DFT results

At the r2SCAN level, CdBaAsF [P4/nmm, tetragonal] shows a harmonic mean of the directional hole effective masses of 0.424 m_0.
According to PBEsol, Ga2InSc3N6 [Cm, monoclinic] (+1.5% equibiaxial strain in (001), other strain components zero) (remark: doubtful) has a harmonic mean of the directional hole effective masses of 0.664 m_0.
At the PBE level, Zr2HfPb3O9 [P4/mmm, tetragonal] (remark: doubtful) shows a harmonic mean of the directional hole effective masses of 1.764 m_0.
According to PBE, lead(II) pyrophosphate [P2_1/c, monoclinic] ((001) biaxial strain, ε = +1.5%) (remark: doubtful) has a harmonic mean of the directional hole effective masses of 1.315 m_0.